r²SCAN predicts that Zr3Al2 [P42/mnm] has a magnetic moment per atom of 0.1 μB/atom.
r²SCAN+D4 predicts that příbramite (CuSbSe₂) [Pnma] has a magnetic moment per atom of 0.0 μB/atom.